First-principles data

Ti₃CN₂ (P3̄m1, No. 164) by PW91 (remark: doubtful: it includes the strain energy of another functional's geometry) => heat of formation -1.67 eV atom⁻¹